Within r²SCAN, MoTiGeSi3 (P4mm, No. 99) is found to have a heat of formation of -0.35 eV/atom.
MgIn4Se7 (P21) was studied in HSEsol, where its heat of formation equals -0.76 eV/atom.
VO2F (C2/m, No. 12) was studied in r2SCAN+U, where its heat of formation equals -2.42 eV/atom.
Al3Ga3Os4Ru5Si9 (P-1, No. 2) was studied in r²SCAN, where its heat of formation equals -0.56 eV/atom.
Within r²SCAN, ZnCdAs4 (P21/c, No. 14) is found to have a heat of formation of -0.19 eV/atom.
Within r²SCAN, TlCu3S2 (P-3m1) is found to have a heat of formation of -0.28 eV/atom. Experiment gives TlCu3S2 (C2/m) a formation enthalpy of -159.2 kJ/mol, or -0.275 eV/atom (298 K, EMF).
Within r²SCAN, GaZn3Mg2 (P63/mmc, No. 194) is found to have a heat of formation of -0.14 eV/atom.
Bi2Se3O10 (C2/c, No. 15) was studied in HSE, where its heat of formation equals -0.91 eV/atom.
BeAl2Se4 (Pnma) was studied in r2SCAN+rVV10, where its heat of formation equals -0.94 eV/atom.
Zr2YNaRb6As6 (Ibam, No. 72) was studied in r²SCAN, where its heat of formation equals -0.88 eV/atom.
Al16Zn8O31 (R3m, No. 160) was studied in r²SCAN, where its heat of formation equals -2.84 eV/atom.
Bi2Sn (P-3m1, No. 164) was studied in r2SCAN+rVV10, where its heat of formation equals 0.07 eV/atom.